First-principles data

We ran HSE06 on interstitial Ag near the interface of amorphous HfO2 on amorphous InGaZn4O7 (3.7 Å into the amorphous InGaZn4O7 from interface 2, bonded to 4 O at charge +5, bonded to 3 O + 3 Zn at charge +1) (remark: one site in one model; a metastable level; the glass itself may hold the carrier; includes a wider rearrangement of the stack; the defect moves or rebonds away from this site; its depth differs with its charge; includes rebonding) and found that its E − EV of amorphous InGaZn4O7 for the vertical +2 → +1 transition is 2.56 eV, its E_relax after vertical transition (+2 → +1) is 1.85 eV and its ΔQ = (Σ mi ΔR_i²)^½ between charge states +2 and +1 is 40.1 amu^½ Å.